First-principles data

| formula | case | theory | remark | ¹¹⁵In quadrupole coupling C_Q (eQV_zz/h) [MHz] | ηQ |
|---|---|---|---|---|---|
| a-InGaZnO4 | In atom (bonded to 5 O at 2.09 to 2.22 Å), quenched sample no. 4, free of defects | r2SCAN | such values missed their lab check, which had only other elements; a learned potential made the glass; the sign means little, as η is near 1 | -114 | 0.99 |